First-principles data

DFT-LDA run on perovskite SrTiO3:Ge (1 Ge_Ti per 8 f.u.), T = 0 K, single domain, constant-strain conditions, stress-free R-3 geometry, pseudo-cubic c ≥ b ≥ a (remark: the same calculation in r2SCAN+rVV10 missed its lab check; functionals disagree over twofold along one direction; functionals disagree on whether it's polar; its symmetry isn't settled; omits the quantum motion that keeps real SrTiO3 non-polar) finished: isotropic average of the static dielectric tensor = 251, static dielectric constant along a = 251, static dielectric tensor component ε_bb = 251, zero-frequency relative permittivity for E ∥ c = 251
r2SCAN+rVV10 run on monoclinic ZrO2, space group P21/c, doped with aluminum (6.25% of cation sites) and containing 1.56% compensating oxygen vacancies, coherent with the (001) plane of the polar phase at 0% biaxial strain, in its own most stable orientation, one SQS supercell (Zr30Al2O63) (remark: not checked against measurements) finished: tr(ε^S)/3 (static, relative) = 19.2, out-of-plane static permittivity at fixed strain, long axis along the film normal and twofold axis in plane = 16.3, mean high-frequency relative permittivity = 4.79, ε_min^S (static, smallest principal value) = 16.0, intermediate principal component of the static permittivity tensor (clamped) = 20.4, largest principal static dielectric constant at fixed strain = 21.4